With r2SCAN+rVV10, we obtain for a free-standing (100) film of 6 cation layers cut from non-polar orthorhombic (Pbcn) HfO2 (indexed on a 4.9 × 5.7 × 5.2 Å cell, at -3% biaxial strain, bare) (remark: the same calculation in HSE06 missed its lab check; it may have no barrier to the lower form; only metastable; the k-mesh can miss a band edge) an E_vac − E_VBM(bulk) on the side with the higher vacuum level of 8.29 eV and an ionisation energy from the bulk band edge (face with the lower vacuum level) of 8.06 eV.
Calculations on an O atom (in C6H16O4V; bonded to H and V; accepting 2 H bonds from O, donating an H bond to O; one of 2 alike) of the adsorbed product of the step O-VO(OiPr)2* + H2O → O-V(OH)2(OiPr)2* (earlier: VO(OiPr)3 binds at O-H and loses OiPr as iPrOH) on α-cristobalite SiO₂(101) with 4.9 Q³ silanols/nm² (coverage 0.61 per nm²) with HSE06 ΔSCF on r2SCAN+rVV10 geometries (remark: its lab check passed, but had no case like this; the product may have lower forms) yield an O 1s BE (vs. E_vac of the adsorbate-free surface, one-point calibration to experiment) of 537.23 eV and an O 1s BE shift from the substrate signal of -0.72 eV.